## alpha-cristobalite SiO2 (101) surface carrying 4.9 × 10¹⁴ single silanols/cm², band of the Si-O stretch of OH bonded to Si (mixed with the bend of OH bonded to Si; motion of the slab's own bonds; 3 modes per cell) at the reacting site before the step Hf-O-H* + ZrCl4 → Hf-O-ZrCl3* + HCl (earlier: HfCl4 binds at O-H and loses Cl as HCl, then H2O replaces the grafted group's Cl with OH, releasing HCl (three times)), simulation cell of 1.6 nm²
rev-vdW-DF2 results
remark: such values missed their lab check in r2SCAN+rVV10
intensity-weighted average harmonic wavenumber: 911 cm-1